Simulation summary

Within LDA, NbCuAl (Imma, No. 74) (remark: doubtful: it includes the strain energy of another functional's geometry) is found to have a formation energy of -0.31 eV atom⁻¹.